{"formula": "Ba2Si3O8", "sg": "P21", "case": "holes", "xc": "HSE06+SOC", "remark": "The holes are so heavy that they may hop rather than move in bands, which the calculation assumes", "Seebeck coefficient S at T = 900 K and doping concentration 1e+18 cm⁻³ [μV/K]": 797, "Seebeck coefficient S at T = 900 K and doping concentration 1e+19 cm⁻³ [μV/K]": 599, "Seebeck coefficient S at T = 900 K and doping concentration 1e+20 cm⁻³ [μV/K]": 400, "Seebeck coefficient S at T = 900 K and doping concentration 1e+21 cm⁻³ [μV/K]": 201}
{"formula": "LiCuO", "sg": "No. 139", "case": "mobile electrons", "xc": "HSE06+SOC", "Seebeck coefficient S at T = 900 K and doping concentration 1e+18 cm⁻³ [μV/K]": -631, "Seebeck coefficient S at T = 900 K and doping concentration 1e+19 cm⁻³ [μV/K]": -434, "Seebeck coefficient S at T = 900 K and doping concentration 1e+20 cm⁻³ [μV/K]": -241, "Seebeck coefficient S at T = 900 K and doping concentration 1e+21 cm⁻³ [μV/K]": -86}
{"formula": "Pb2B2O5", "sg": "P1", "case": "holes", "xc": "HSE06+SOC", "Seebeck coefficient S at T = 900 K and doping concentration 1e+18 cm⁻³ [μV/K]": 747, "Seebeck coefficient S at T = 900 K and doping concentration 1e+19 cm⁻³ [μV/K]": 548, "Seebeck coefficient S at T = 900 K and doping concentration 1e+20 cm⁻³ [μV/K]": 350, "Seebeck coefficient S at T = 900 K and doping concentration 1e+21 cm⁻³ [μV/K]": 149}
{"formula": "CdIn4P4S", "sg": "No. 160", "case": "holes in the valence band", "xc": "r2SCAN+SOC", "remark": "The undoped crystal's own electrons and holes change the coefficient by 10 μV/K or more up to 10¹⁸ per cm³ at 900 K, and the second set's often at heavier doping and lower temperature too. Those values hang on the gap, and on giving electrons and holes the same relaxation time. r2SCAN usually makes a gap too narrow. HSE06 gives these bands a gap of 1.28 eV", "Seebeck coefficient S at T = 900 K and doping concentration 1e+18 cm⁻³ [μV/K]": 592, "Seebeck coefficient S at T = 900 K and doping concentration 1e+19 cm⁻³ [μV/K]": 431, "Seebeck coefficient S at T = 900 K and doping concentration 1e+20 cm⁻³ [μV/K]": 239, "Seebeck coefficient S at T = 900 K and doping concentration 1e+21 cm⁻³ [μV/K]": 97}
{"formula": "ordered Hg0.25Zn0.75S", "sg": "No. 215", "case": "holes in the valence band", "xc": "r2SCAN+SOC", "Seebeck coefficient S at T = 900 K and doping concentration 1e+18 cm⁻³ [μV/K]": 757, "Seebeck coefficient S at T = 900 K and doping concentration 1e+19 cm⁻³ [μV/K]": 559, "Seebeck coefficient S at T = 900 K and doping concentration 1e+20 cm⁻³ [μV/K]": 361, "Seebeck coefficient S at T = 900 K and doping concentration 1e+21 cm⁻³ [μV/K]": 174}
{"formula": "LaTaON2", "sg": "No. 69", "case": "holes in the valence band", "xc": "r2SCAN+SOC", "remark": "The undoped crystal's own electrons and holes change the coefficient by 10 μV/K or more up to 10¹⁹ per cm³ at 900 K, and the second set's often at heavier doping and lower temperature too. Those values hang on the gap, and on giving electrons and holes the same relaxation time. r2SCAN usually makes a gap too narrow. HSE06 gives these bands a gap of 1.60 eV", "Seebeck coefficient S at T = 900 K and doping concentration 1e+18 cm⁻³ [μV/K]": 230, "Seebeck coefficient S at T = 900 K and doping concentration 1e+19 cm⁻³ [μV/K]": 539, "Seebeck coefficient S at T = 900 K and doping concentration 1e+20 cm⁻³ [μV/K]": 353, "Seebeck coefficient S at T = 900 K and doping concentration 1e+21 cm⁻³ [μV/K]": 168}
{"formula": "Ag2HgSI2", "sg": "No. 36", "case": "holes in the valence band", "xc": "HSE06+SOC", "Seebeck coefficient S at T = 900 K and doping concentration 1e+18 cm⁻³ [μV/K]": 726, "Seebeck coefficient S at T = 900 K and doping concentration 1e+19 cm⁻³ [μV/K]": 528, "Seebeck coefficient S at T = 900 K and doping concentration 1e+20 cm⁻³ [μV/K]": 332, "Seebeck coefficient S at T = 900 K and doping concentration 1e+21 cm⁻³ [μV/K]": 151}
{"formula": "Mo3Se4S2", "sg": "No. 156", "case": "mobile electrons", "xc": "HSE06+SOC", "Seebeck coefficient S at T = 900 K and doping concentration 1e+18 cm⁻³ [μV/K]": -362, "Seebeck coefficient S at T = 900 K and doping concentration 1e+19 cm⁻³ [μV/K]": -370, "Seebeck coefficient S at T = 900 K and doping concentration 1e+20 cm⁻³ [μV/K]": -178, "Seebeck coefficient S at T = 900 K and doping concentration 1e+21 cm⁻³ [μV/K]": -36}
{"formula": "La2ZnPtO6", "sg": "P21/c", "case": "holes", "xc": "HSE06+SOC", "Seebeck coefficient S at T = 900 K and doping concentration 1e+18 cm⁻³ [μV/K]": 741, "Seebeck coefficient S at T = 900 K and doping concentration 1e+19 cm⁻³ [μV/K]": 543, "Seebeck coefficient S at T = 900 K and doping concentration 1e+20 cm⁻³ [μV/K]": 346, "Seebeck coefficient S at T = 900 K and doping concentration 1e+21 cm⁻³ [μV/K]": 155}
{"formula": "Ba2Ti4O9F2", "sg": "No. 12", "case": "holes in the valence band", "xc": "HSE06+SOC", "remark": "The holes are so heavy that they may hop rather than move in bands, which the calculation assumes", "Seebeck coefficient S at T = 900 K and doping concentration 1e+18 cm⁻³ [μV/K]": 846, "Seebeck coefficient S at T = 900 K and doping concentration 1e+19 cm⁻³ [μV/K]": 647, "Seebeck coefficient S at T = 900 K and doping concentration 1e+20 cm⁻³ [μV/K]": 449, "Seebeck coefficient S at T = 900 K and doping concentration 1e+21 cm⁻³ [μV/K]": 248}
{"formula": "Sc2Te3", "sg": "Fddd", "case": "holes", "xc": "HSE06+SOC", "Seebeck coefficient S at T = 900 K and doping concentration 1e+18 cm⁻³ [μV/K]": 13, "Seebeck coefficient S at T = 900 K and doping concentration 1e+19 cm⁻³ [μV/K]": 99, "Seebeck coefficient S at T = 900 K and doping concentration 1e+20 cm⁻³ [μV/K]": 138}
{"formula": "Sb(SeO3)F", "sg": "No. 11", "case": "holes in the valence band", "xc": "r2SCAN+SOC", "Seebeck coefficient S at T = 900 K and doping concentration 1e+18 cm⁻³ [μV/K]": 804, "Seebeck coefficient S at T = 900 K and doping concentration 1e+19 cm⁻³ [μV/K]": 605, "Seebeck coefficient S at T = 900 K and doping concentration 1e+20 cm⁻³ [μV/K]": 408, "Seebeck coefficient S at T = 900 K and doping concentration 1e+21 cm⁻³ [μV/K]": 213}
{"formula": "LuY7O12", "sg": "I212121", "case": "electrons", "xc": "HSE06+SOC", "Seebeck coefficient S at T = 900 K and doping concentration 1e+18 cm⁻³ [μV/K]": -553, "Seebeck coefficient S at T = 900 K and doping concentration 1e+19 cm⁻³ [μV/K]": -356, "Seebeck coefficient S at T = 900 K and doping concentration 1e+20 cm⁻³ [μV/K]": -172, "Seebeck coefficient S at T = 900 K and doping concentration 1e+21 cm⁻³ [μV/K]": -40}
{"formula": "Zn2SnSiN4", "sg": "No. 82", "case": "mobile electrons", "xc": "HSE06+SOC", "Seebeck coefficient S at T = 900 K and doping concentration 1e+18 cm⁻³ [μV/K]": -454, "Seebeck coefficient S at T = 900 K and doping concentration 1e+19 cm⁻³ [μV/K]": -261, "Seebeck coefficient S at T = 900 K and doping concentration 1e+20 cm⁻³ [μV/K]": -100}
{"formula": "LuVO4", "sg": "Cmcm", "case": "electrons", "xc": "HSE06+SOC", "Seebeck coefficient S at T = 900 K and doping concentration 1e+18 cm⁻³ [μV/K]": -692, "Seebeck coefficient S at T = 900 K and doping concentration 1e+19 cm⁻³ [μV/K]": -494, "Seebeck coefficient S at T = 900 K and doping concentration 1e+20 cm⁻³ [μV/K]": -300, "Seebeck coefficient S at T = 900 K and doping concentration 1e+21 cm⁻³ [μV/K]": -134}
{"formula": "BaCa2S3", "sg": "P-3m1", "case": "holes", "xc": "HSE06+SOC", "Seebeck coefficient S at T = 900 K and doping concentration 1e+18 cm⁻³ [μV/K]": 697, "Seebeck coefficient S at T = 900 K and doping concentration 1e+19 cm⁻³ [μV/K]": 499, "Seebeck coefficient S at T = 900 K and doping concentration 1e+20 cm⁻³ [μV/K]": 307, "Seebeck coefficient S at T = 900 K and doping concentration 1e+21 cm⁻³ [μV/K]": 145}
{"formula": "half-Heusler TiPdSn", "case": "mobile electrons", "xc": "r2SCAN+SOC", "remark": "The undoped crystal's own electrons and holes change the coefficient by 10 μV/K or more up to 10¹⁹ per cm³ at 600 K and up to 10²⁰ at 900 K, and the second set's often at heavier doping and lower temperature too. Those values hang on the gap, and on giving electrons and holes the same relaxation time. HSE06 gives these bands a gap of 0.71 eV", "Seebeck coefficient S at T = 900 K and doping concentration 1e+18 cm⁻³ [μV/K]": -29, "Seebeck coefficient S at T = 900 K and doping concentration 1e+19 cm⁻³ [μV/K]": -116, "Seebeck coefficient S at T = 900 K and doping concentration 1e+20 cm⁻³ [μV/K]": -324, "Seebeck coefficient S at T = 900 K and doping concentration 1e+21 cm⁻³ [μV/K]": -180}
{"formula": "Mg6SnO8", "sg": "Fm-3m", "case": "holes", "xc": "r2SCAN+SOC", "Seebeck coefficient S at T = 900 K and doping concentration 1e+18 cm⁻³ [μV/K]": 841, "Seebeck coefficient S at T = 900 K and doping concentration 1e+19 cm⁻³ [μV/K]": 642, "Seebeck coefficient S at T = 900 K and doping concentration 1e+20 cm⁻³ [μV/K]": 444, "Seebeck coefficient S at T = 900 K and doping concentration 1e+21 cm⁻³ [μV/K]": 246}
{"formula": "PdS2", "sg": "No. 12", "case": "mobile electrons", "xc": "HSE06+SOC", "Seebeck coefficient S at T = 900 K and doping concentration 1e+18 cm⁻³ [μV/K]": -355, "Seebeck coefficient S at T = 900 K and doping concentration 1e+19 cm⁻³ [μV/K]": -494, "Seebeck coefficient S at T = 900 K and doping concentration 1e+20 cm⁻³ [μV/K]": -311, "Seebeck coefficient S at T = 900 K and doping concentration 1e+21 cm⁻³ [μV/K]": -140}
{"formula": "3R-CuGaO2", "case": "holes in the valence band", "xc": "r2SCAN+SOC", "remark": "The undoped crystal's own electrons and holes change the coefficient by 10 μV/K or more up to 10¹⁸ per cm³ at 900 K, and the second set's often at heavier doping and lower temperature too. Those values hang on the gap, and on giving electrons and holes the same relaxation time. r2SCAN usually makes a gap too narrow. HSE06 gives these bands a gap of 2.43 eV", "Seebeck coefficient S at T = 900 K and doping concentration 1e+18 cm⁻³ [μV/K]": 795, "Seebeck coefficient S at T = 900 K and doping concentration 1e+19 cm⁻³ [μV/K]": 678, "Seebeck coefficient S at T = 900 K and doping concentration 1e+20 cm⁻³ [μV/K]": 481, "Seebeck coefficient S at T = 900 K and doping concentration 1e+21 cm⁻³ [μV/K]": 281}
{"formula": "AgCuS", "sg": "No. 63", "case": "holes in the valence band", "xc": "HSE06+SOC", "Seebeck coefficient S at T = 900 K and doping concentration 1e+18 cm⁻³ [μV/K]": 588, "Seebeck coefficient S at T = 900 K and doping concentration 1e+19 cm⁻³ [μV/K]": 428, "Seebeck coefficient S at T = 900 K and doping concentration 1e+20 cm⁻³ [μV/K]": 244, "Seebeck coefficient S at T = 900 K and doping concentration 1e+21 cm⁻³ [μV/K]": 116}
{"formula": "GaGeAsS", "sg": "No. 156", "case": "holes in the valence band", "xc": "r2SCAN+SOC", "remark": "The undoped crystal's own electrons and holes change the coefficient by 10 μV/K or more up to 10¹⁸ per cm³ at 900 K, and the second set's often at heavier doping and lower temperature too. Those values hang on the gap, and on giving electrons and holes the same relaxation time. r2SCAN usually makes a gap too narrow. HSE06 gives these bands a gap of 1.50 eV", "Seebeck coefficient S at T = 900 K and doping concentration 1e+18 cm⁻³ [μV/K]": 578, "Seebeck coefficient S at T = 900 K and doping concentration 1e+19 cm⁻³ [μV/K]": 396, "Seebeck coefficient S at T = 900 K and doping concentration 1e+20 cm⁻³ [μV/K]": 206, "Seebeck coefficient S at T = 900 K and doping concentration 1e+21 cm⁻³ [μV/K]": 73}
{"formula": "Sr2SiSe2S2", "sg": "No. 11", "case": "holes in the valence band", "xc": "HSE06+SOC", "Seebeck coefficient S at T = 900 K and doping concentration 1e+18 cm⁻³ [μV/K]": 706, "Seebeck coefficient S at T = 900 K and doping concentration 1e+19 cm⁻³ [μV/K]": 507, "Seebeck coefficient S at T = 900 K and doping concentration 1e+20 cm⁻³ [μV/K]": 310, "Seebeck coefficient S at T = 900 K and doping concentration 1e+21 cm⁻³ [μV/K]": 120}
{"formula": "BaTa2O6", "sg": "No. 55", "case": "mobile electrons", "xc": "r2SCAN+SOC", "Seebeck coefficient S at T = 900 K and doping concentration 1e+18 cm⁻³ [μV/K]": -743, "Seebeck coefficient S at T = 900 K and doping concentration 1e+19 cm⁻³ [μV/K]": -545, "Seebeck coefficient S at T = 900 K and doping concentration 1e+20 cm⁻³ [μV/K]": -348, "Seebeck coefficient S at T = 900 K and doping concentration 1e+21 cm⁻³ [μV/K]": -160}